First-principles data

Q: What does r2SCAN give for an O atom (bonded to 3 Ga; 3.82 Å from the defect) at an O vacancy holding one H (charge +1; as H on metal; the missing O was bonded to 3 Ga; nearest metals Ga at 1.8 Å, Ga at 1.9 Å, Ga at 2.2 Å, Ga at 3.6 Å and Ga at 3.8 Å) in amorphous In-Ga oxide (In:Ga = 1:5) (remark: not checked against measurements; a learned potential made the glass; without the cell's charged background, about 0.2 eV higher per unit of positive charge; with the core hole its sign may differ)?
A: The initial-state O 1s binding-energy shift (relative to its element's mean in the defect-free film) is 0.56 eV and the initial-state O 1s binding-energy shift (relative to the same atom without the defect) is -0.03 eV.